trigonal CSi₂ in P3m1, #156 by PET-OMat-S (machine-learned potential) → Voigt–Reuss–Hill shear modulus 74.58 GPa, isotropic Young's modulus in the Voigt–Reuss–Hill (VRH) scheme 187.8 GPa, single-crystal elastic constant C11 205.8 GPa, single-crystal elastic constant C12 37.64 GPa, single-crystal elastic constant C13 109.8 GPa, single-crystal elastic constant C33 324.9 GPa